HoCrO₄Br [No. 2]
functional: r2SCAN+U
modulus of rigidity: 27 GPa
elastic modulus (E): 71 GPa

SrV2(AsO4)2F2 [P1]
functional: r2SCAN+U
modulus of rigidity: 40 GPa
elastic modulus (E): 99 GPa